First-principles data

DD-PBE0 on HSE06 geometries gives P on Si's site next to vanadium (V, which isn't a vacancy) on Si's site in 4H-SiC (space group P63mc) (4H polytype, charge +1, spin 1/2, on the quasi-cubic site of Si and the quasi-cubic site of Si, about C1 symmetry, nucleus: C with 3 Si at 1.87 to 1.88 Å and 1 V at 1.98 Å, 1.98 Å from the atom with the most spin) an isotropic ¹³C hyperfine coupling constant of -17.7 MHz, a ¹³C anisotropic hyperfine parameter b (A∥ = a + 2b) of 0.88 MHz and a Voronoi spin population of the atom of -0.008 electrons.
DD-PBE0 on HSE06 geometries predicts that substitutional Rh (Rh_C) in cubic diamond (C) (charge 0, spin 1/2, about C3v symmetry, nucleus: C with 4 C at 1.52 to 1.54 Å, 3.65 Å from the atom with the most spin, mean of 3 alike) has an isotropic ¹³C hyperfine coupling constant of 7.91 MHz, a ¹³C anisotropic hyperfine parameter b (A∥ = a + 2b) of 1.09 MHz and a Voronoi spin population of the atom of 0.007 electrons.